IGZO in No. 10, Ag-on-Ga substitution, Ga and Zn ordered in rows, charge +1, spin 1/2, about Cs symmetry, nucleus: O with 1 Ga at 1.86 Å, 1 Ag at 2.00 Å and 1 Zn at 2.02 Å, 3.48 Å from the atom with the most spin, mean of 2 alike
functional: HSE06 hybrid DFT
isotropic ¹⁷O hyperfine coupling a: -2.95 MHz
axial ¹⁷O hyperfine coupling b (A∥ = a + 2b): -10.5 MHz
net spin on the atom (in its Voronoi cell): 0.055 electrons
net s spin on the atom (in its PAW sphere): 0.001 electrons
net p spin on the atom (in its PAW sphere): 0.048 electrons

amorphous-phase HfO2, θ(F) = 6.7 nm⁻², ligand transfer F* + SnCl4 → Cl* + SnFCl3, which hands Cl to a top Hf atom (originally bonded to 5 F and 1 O), surface unit cell of 1.19 nm²
functional: RPBE//r2SCAN+rVV10
remark: r2SCAN+rVV10 missed its lab check on barriers; a higher saddle may lie on the way; a lower path may exist; one patch of a glass that a learned potential made; the barrier may be largely the molecule's release from another site; the surface is metastable, as it has a lower form
activation barrier (from the adsorbed state): 0.89 eV
transition-state energy (relative to the separated reactants): 1.15 eV
reverse barrier (from the adsorbed products): 0.34 eV
overall barrier (largest rise from any state to a later one, desorption included): 1.15 eV

rhodium silicide in No. 62, Ge-on-Si substitution
functional: LAK + defect scattering theory
remark: not checked against measurements; only the initial slope, as a whole at.% may add far less
residual resistivity in the dilute limit (averaged over directions): 8.73 μΩ cm per at.%

hydroxylated monoclinic ZrO2(001), with 7.5 bridging OH per nm², reaction O-HfCl3* + H2O → O-HfCl2(OH)* + HCl (co-reactant's ligand exchange; following O-H* + HfCl4 → O-HfCl3* + HCl; the grafted Hf is bonded to two O and one OH of the surface), 1.07 nm² cell
functional: transition-state theory on r2SCAN+rVV10
remark: this method missed its lab check on barriers; a higher saddle may lie on the way; a lower path may exist; other bonds change too; the barrier may be largely the molecule's release from another site; the products lie above the transition state
log10 of the rate of crossing the barrier in s⁻¹ (from the gas at 1 Torr, per free site, 300 °C): 3.3
log10 of the rate of crossing the barrier in s⁻¹ (from the gas at 1 Torr, per free site, 400 °C): 2.9
log10 of the rate constant of crossing the barrier in s⁻¹ (from the adsorbed state, 100 °C): 0.0
log10 of the rate constant of crossing the barrier in s⁻¹ (from the adsorbed state, 200 °C): 2.5
log10 of the rate constant of crossing the barrier in s⁻¹ (from the adsorbed state, 300 °C): 4.2
log10 of the rate constant of crossing the barrier in s⁻¹ (from the adsorbed state, 400 °C): 5.3

amorphous SiOₓ with x = 1.5 (modelled as Si44O66), reaction Si-O + HF → Si-F + H-O of one molecule with one Si-O bond, at one 1.66 Å bond picked for a low transition state, with the attacked Si bonded to 3 O and 1 Si, and the leaving O to 2 Si at an angle of 121° to the bond
functional: r2SCAN+rVV10
remark: barely checked against measurements; the glass is a bond-switching model; probably about 0.2 eV too low, to judge by coupled cluster on molecules; the highest of 2 saddles
transition-state energy (relative to the free gas and the empty glass): 0.20 eV
activation barrier (from the molecule's lowest state beside the bond): 0.75 eV

O_Ru in RuAl(110) (Al/Ru-terminated, site depth 4.2 Å), relaxed O position: off-site
functional: BEEF-vdW on rescaled rev-vdW-DF2 geometries
remark: the same calculation in rev-vdW-DF2 missed its lab check on pure metals
substitution energy (O taken from gaseous H2O minus H2, Ru returned to solid Ru): 2.66 eV

atomic O adsorbed on amorphous Ta2O5 with 4.7 OH per nm², coverage 0.79 per nm²
functional: r2SCAN+rVV10
remark: one small patch, and a learned potential made the glass; the surface is metastable, as it has a lower form; a bond of the surface opens
deformation energy of the surface: 1.42 eV
interaction energy of the deformed adsorbate and surface: -3.61 eV
nonlocal dispersion term of the adsorption energy: -0.10 eV
zero-point energy change on adsorption: 0.09 eV
highest harmonic wavenumber of the adsorbate: 927 cm-1

MoCl4* → MoCl3* + Cl* on Mo(110) already carrying 23.2 × 10¹⁴ B adatoms/cm², 1.12 nm² surface supercell
functional: rev-vdW-DF2
remark: this method missed its lab check on clean surfaces' barriers; the barrier may be too low, as DFT didn't follow the whole path
energy of the transition state relative to the gas-phase reactant: -3.05 eV
energy of the transition state less that on the clean surface, both relative to the gas: 2.52 eV

YAuSn in P63mc, r2SCAN structure
functional: r2SCAN + Boltzmann transport with a constant mean free path
remark: this method missed its lab check; the mean Hall coefficient's sign depends on the scattering that is assumed; the bands' parts of the mean Hall coefficient nearly cancel, so unequal scattering could change even its sign
ordinary weak-field Hall coefficient at 295 K (negative if electron-like) (field along a): -66.9 ×10⁻¹⁰ m³/C
ordinary weak-field Hall coefficient at 295 K (negative if electron-like) (field along c): 36.2 ×10⁻¹⁰ m³/C
ordinary weak-field Hall coefficient at 295 K (negative if electron-like) (averaged over directions): -32.6 ×10⁻¹⁰ m³/C

silicon, interstitial H atom complexed with an In substitutional, ground-state configuration in each charge state
functional: HSE06 hybrid DFT
change in formation energy at a hydrostatic volume change of -1.5% (charge 0): 172 meV
change in formation energy at a hydrostatic volume change of +1.5% (charge 0): -171 meV
change in formation energy at -2% biaxial strain in the (001) plane in the most favourable orientation (charge 0): 248 meV
change in formation energy at -1% strain under uniaxial stress along [110] in the most favourable orientation (charge 0): 50 meV

gallium nitride, Sr-on-Ga substitution, defects of charge -1 at 1 × 10²⁰ cm⁻³, no scattering by free electrons or holes
functional: PBEsol (partly with r2SCAN force constants) + T-matrix and Boltzmann transport
remark: the same calculation in r2SCAN missed its lab check on dopants that give free carriers; the defect's scattering is probably a little low; from a small supercell, whose images affect the defect strongly
lattice thermal conductivity at 300 K (perpendicular to c): 96.9 W/(m K)
lattice thermal conductivity at 300 K (along c): 93.0 W/(m K)

uncovered β-Si3N4(0001), reaction Hf(NEtMe)4 → Hf(NEtMe)3* + NEtMe* (dissociative adsorption), surface cell area 1.50 nm²
functional: rev-vdW-DF2//r2SCAN+rVV10
remark: r2SCAN+rVV10 missed its lab check on barriers; other bonds change too
reverse barrier: 0.99 eV

tungsten in No. 229, F hopping between interstitial positions, HF/H2 atmosphere at 1 bar per gas, treated as a dilute solid solution with no compound precipitation
functional: r2SCAN + harmonic transition-state theory
remark: not checked against measurements
log10 of the permeability in atoms/(m s) (100 °C): -63.6
log10 of the permeability in atoms/(m s) (400 °C): -27.5
log10 of the permeability in atoms/(m s) (800 °C): -10.6

Si0.5Ge0.5(100)-(2×1), with one H on each dimer atom, etch step (*Ge)Si(OH)3 + H2O(g) → *GeH + Si(OH)4(g) (H2O breaking the last Si-Ge back bond; once the site has reacted with 2 H2O), at the Si that starts bonded to O at 1.63, O at 1.64, O at 1.64 and Ge at 2.39 Å, whose 2.39 Å bond breaks, 1.22 nm² cell
functional: r2SCAN+rVV10
remark: may include the relief of strain in an etched pit; one random arrangement of the alloy
length of the new Ge-H bond in the product: 1.53 Å

α-alumina, interstitial H atom complexed with a Si-on-Al substitution, charge +1, spin 1/2, about C1 symmetry, nucleus: O with 4 Al at 1.87 to 1.97 Å and 1 H at 2.01 Å, 2.01 Å from the atom with the most spin
functional: HSE06 hybrid DFT
remark: this charge is never the stable one
net p spin on the atom (in its PAW sphere): 0.045 electrons

amorphous SiBCN with 8% H (modelled as Si28B24N54C8H10), reaction Si-N + H2O → Si-OH + H-N of one molecule with one Si-N bond, at one 1.71 Å bond picked as typical, with the attacked Si bonded to 3 N and 1 C, and the leaving N to 1 H and 2 Si at angles of 114° and 128° to the bond
functional: PBE0-D3(BJ) on r2SCAN+rVV10 geometries
remark: barely checked against measurements; the glass is a bond-switching model; this glass's gap and easiest reactions may be those of defects; probably about 0.2 eV too low, to judge by coupled cluster on molecules; the attacked bond doesn't fully break
transition-state energy (relative to the free gas and the empty glass): 1.59 eV
activation barrier (from the molecule's lowest state beside the bond): 2.22 eV

silver in No. 225, substitutional In-Rh pair (both on Ag sites), 4.13 Å pair in a 108-site cell, parent sites 4.11 Å apart, 4 host atoms common to both first shells
functional: RPBE on rescaled r2SCAN geometries
remark: the same calculation in r2SCAN missed its lab check on indium's pairs in Cu and Ag; may not be converged with the k-mesh
binding energy (positive if they attract): -0.047 eV

LaMg2Pd in No. 63, r2SCAN cell and atomic positions, with b > c > a
functional: LAK
ballistic conductance per area (across the (001) plane): 0.313 ×10¹⁵ S/m²
ballistic conductance per area (across the (100) plane): 0.440 ×10¹⁵ S/m²
ballistic conductance per area (across the (010) plane): 0.196 ×10¹⁵ S/m²
ballistic conductance per area (across the (110) plane): 0.414 ×10¹⁵ S/m²
ballistic conductance per area (across the (101) plane): 0.419 ×10¹⁵ S/m²
ballistic conductance per area (across the (011) plane): 0.284 ×10¹⁵ S/m²

aluminum-doped SiGe (F-43m) with a dopant concentration of 2.2×10²⁰ atoms/cm³ (0.926% of the germanium replaced), ordered alloy, periodic dopants in charge state q = 0, undoped lattice parameters from r2SCAN, w/o SOC
functional: TASK on r2SCAN geometries
remark: not checked against measurements
Fermi level below the valence band edge: 0.148 eV
Fermi level below the conduction band edge: 1.228 eV

abstraction reaction ScCl3 + CH3 → ScCl2 + CH3Cl in the gas phase
functional: ωB97X-D3(BJ)
Hirshfeld charge on the Sc in the first product: 0.66 e
C-Cl distance (new bond in the second product): 1.77 Å
C-Cl Mayer bond order (new bond in the second product): 0.97
Hirshfeld charge on the C in the second product: -0.08 e

peroxide O-O bond arising from self-trapping of holes (net charge +2) in amorphous In-Ga-Zn-O with [In]:[Ga]:[Zn] = 3:1:2, on atoms within a few Å of an O site at the VBM, initial bond lengths O–Zn 1.93, 1.95, 2.12 Å and O–In 2.22 Å
functional: DD-PBE0
remark: a learned potential made the glass; not checked against measurements, and a related check on crystals missed; a single hole may be bound too weakly; one site in one model
effective correlation energy U: 0.00 eV

an O vacancy with 2 N in place of 2 O beside it near the interface of amorphous SiO2 on amorphous InGaZnO4 (model 2), 0.4 Å into the amorphous SiO2 from interface 1
functional: HISS
remark: one site in one model; shallow levels aren't counted; a nearby site is lower; a lower state of another sort isn't counted; includes a wider rearrangement of the stack
stable charge with the Fermi level at the VBM of amorphous InGaZnO4: 1 e
stable charge with the Fermi level at the CBM of amorphous InGaZnO4: 0.00 e

silicon carbide in No. 186, As dopant on the Si sublattice at the C core of the 90° Shockley partial on the basal plane, 4H polytype, Burgers vector 1/3⟨1-100⟩, line along ⟨11-20⟩, glide plane (0001), core structure: glide set, with the double-period reconstruction, one defect per 12.3 Å of line
functional: HSE06 on r2SCAN geometries
remark: the same calculation in r2SCAN missed its lab check in Si
binding energy to the dislocation (positive if they attract, Fermi level 0.49 eV above the valence band): 0.28 eV
binding energy to the dislocation (positive if they attract, Fermi level 2.91 eV above the valence band): 1.34 eV

In-Ga-Zn oxide (amorphous, 2:1:3 metal atomic ratio), Ga atom (bonded to 4 O; 2.76 Å from the defect) at interstitial H (charge -1; as a hydroxyl; nearest metals Ga at 2.4 Å, Zn at 2.5 Å, Zn at 2.5 Å, In at 2.5 Å and Zn at 2.6 Å)
functional: r2SCAN meta-GGA
remark: such values missed their lab check; a learned potential made the glass; it may ionize in a larger cell; metals trap two of the electrons, and in HSE06 such forms are almost never as stable as charge +1; includes a lasting rearrangement of the glass
quadrupole coupling C_Q of ⁷¹Ga: 17.3 MHz
field-gradient asymmetry η: 0.09

gaseous ZrPhCl3⁻, doublet, anion of: trichloro(phenyl)zirconium
functional: ωB97X-D3(BJ)
zero-point energy: 2.528 eV

gas-phase reaction SiHMe(OEt)2 + NH3 → SiHMe(NH2)(OEt) + EtOH
functional: ωB97M-V//PBE0-D3(BJ)
remark: not checked against measurements
reaction enthalpy at 298 K: 48.0 kJ/mol
Gibbs energy of reaction at 298 K and 1 bar: 40 kJ/mol
Gibbs energy of reaction at 500 K and 1 bar: 32 kJ/mol
Gibbs energy of reaction at 700 K and 1 bar: 24 kJ/mol

clean Cu(111) surface, (cyclopentadienyl)tris(dimethylamido)hafnium adsorbed on a full inhibitor layer of pivalic acid (bound by tBuCOOH → C5H9O2* + ½ H2; 3.4 per nm²), less one molecule per cell,, A = 1.48 nm², P = 10 Pa
functional: transition-state theory on optB88-vdW//r2SCAN+rVV10
remark: not checked against measurements; the inhibitors move aside, over an unknown barrier; with estimated vibrations
log10 of the equilibrium fractional coverage by the intact molecule, ignoring reactions (250 °C): -2.7

Y substituting for Al at the 180° domain wall on (21-30) in wurtzite AlN, wall: IDB*, kink spacing: 2½ cells, step: motion of these kinks, biaxial strain normal to polar axis: +4%, defect charge: 0, wall area per defect: 83 Å²
functional: r2SCAN+rVV10
shortest bond of Y (at its best place at the wall): 2.20 Å
Bader charge of Y (at its best place at the wall): 2.00 e
shortest bond of Y (in its preferred domain): 2.20 Å
Bader charge of Y (in its preferred domain): 2.00 e

pentatitanium trisilicide in No. 193, W-on-Ti substitution, most stable of the symmetry-inequivalent sites
functional: RPBE on r2SCAN geometries
remark: not checked against measurements
solution energy (against bulk W and bulk Ti): 0.49 eV

splitting of adsorbed SiCl3N(C(CH3)(NCH3))(CH3) into surface-bound SiCl3 and N,N'-dimethylacetamidinate fragments on the NiSi2(111) face terminated by silicon, Me-amd: N,N'-dimethylacetamidinate
functional: harmonic transition-state theory on RPBE//rev-vdW-DF2
remark: only an estimate, as no saddle converged
log10 of the backward rate constant in s⁻¹ (300 °C, per site at unit coverages): -7.3
log10 of the reaction probability per collision from the gas (300 °C): -24.0

aqueous-phase ligand exchange equilibrium [Cr(NH3)(H2O)5]³⁺ + NH3 ⇄ [Cr(NH3)2(H2O)4]³⁺ + H2O
functional: ωB97M-V/SMD//B3LYP-D4 with no outer waters
remark: this method missed its lab check; the method's mean absolute error on like measurements is 8.1 log units
log10 of the binding constant at 25 °C: 7.1
standard Gibbs energy of reaction at 25 °C: -40.3 kJ/mol

single gas-phase pair of neutral B and Y atoms, lowest electronic state found, head-on collision, vs. center-of-mass energy
functional: scalar-relativistic Hartree-Fock
remark: not checked against measurements
distance of closest approach (at 1000 eV): 0.3749 Å
distance of closest approach (at 3000 eV): 0.2275 Å